Computed values

Compound	Case	Method	Remark	Result
amorphous In-Ga-Zn oxide (In:Ga:Zn = 1:3:2)	96 O atoms, defect-free, quenched sample 2	r²SCAN	not checked against measurements; a learned potential made the glass	atom-to-atom spread (1σ) of the initial-state O 1s shift 0.38 eV; min. O 1s ΔEB (initial state, vs. mean) -0.84 eV; highest O 1s binding energy shift from the atoms' average in the initial-state approximation 1.16 eV
gas-phase reaction GaMe2(SiH3) → GaMe(SiH3) + Me	-	ωB97M-V//PBE0-D3(BJ)	not checked against measurements	BDE_298 307.6 kJ mol⁻¹; reaction Gibbs energy, ΔrG, at T = 298 K and p = 1 bar 264 kJ mol⁻¹; reaction Gibbs energy, ΔrG, at T = 500 K and p = 1 bar 233 kJ mol⁻¹; reaction Gibbs energy, ΔrG, at T = 700 K and p = 1 bar 202 kJ mol⁻¹